Calculated properties

compound  space group  system  theory  remark  relative energy taking the P1 atomic ordering with 75% unlike-species pairs as zero [meV per atom]
As5P3  P1  P1 chemical order, 42% hetero-pairs  HSE06+D3(BJ)  doubtful: it includes the strain energy of another functional's geometry  -13.49